Within PBEsol, a Si(001) slab (hydrogen-terminated film, 14.9 Å thick) is found to have a γ (relative to bulk and molecular H2) of 0.496 J/m^2.
Within PBEsol, a MnZn(110) slab (space group Pm-3m, No. 221) (4.2 Å slab) is found to have a calculated VBM–CBM gap of 0.00 eV.
Within r²SCAN+rVV10, a nanosheet of r-BN (space group R3m, No. 160) (3-layer) is found to have a CBM effective mass of 0.48 mₑ.
Within PBE, a sheet of Bi2Se2Te is found to have a calculated VBM–CBM gap of 1.07 eV.
S(I) in BiSeI (space group Pnma, No. 62) (1 out of 8) was studied in r²SCAN+rVV10, where its net spin magnetic moment per cell equals 1 Bohr magnetons and its largest local spin magnetic moment μ_spin equals 0.443 Bohr magnetons.
Within r²SCAN+rVV10, a nanosheet of TaSnS2Se2 (space group Pm, No. 6) (1L) (remark: doubtful) is found to have an E_vac − E_F of 5.35 eV.
Within HSE06, a (100) surface slab of ordered Mg0.8Zn0.2O (approximately 9 Å thick, {211} in cubic notation) is found to have a calculated VBM–CBM gap of 1.21 eV.
V(Ge) (q = 0) (site 6 of 7) in ordered Sn0.2Ge0.7Si0.1 (space group Cm, No. 8) (supercell size: 30 atoms) was studied in PBE, where its mean outward displacement of first-shell atoms from the defect site equals -0.271 Å and its maximum change in position of a host atom equals 0.313 Å.